Compound, Symmetry, Functional, Electron effective mass [m_e]
In₅P₃S₃, "Pmm2, No. 25", "HSE06 with spin-orbit coupling where it matters, over all directions", 0.17